Calculated properties

GGA-PBE run on Ag₂Sc₂TeSe₃ (space group Fmm2) finished: me* = 1.24 m0
HSE06@PBE run on ordered Ge₂.₅Si₀.₅N₄ (space group I4̄) finished: calculated smallest valence-to-conduction band gap at the same k-point = 3.820 eV